Ba10AsP5 (space group No. 38)
functional: DFT (r2SCAN)
remark: doubtful: the cell and its end members may not have kept one structure
energy of mixing from Ba5As3 and Ba5P3 in the P63/mcm structure: 1.198 meV/atom